DFT results

Q: What does r2SCAN+D4 give for HgTaO3 [P-31m]?
A: The density is 7.84 g/cm³.

In experiments on Cu2ZnSiTe4 (I-42m), the density is 5.77 g/cm³ (stannite, 300 K, X-ray).
Q: What does r2SCAN+rVV10 give for stannite-type Cu2ZnSiTe4?
A: The density is 5.80 g/cm³, the energy above competing phases is 9 meV/atom and the cohesive energy is 3.30 eV/atom.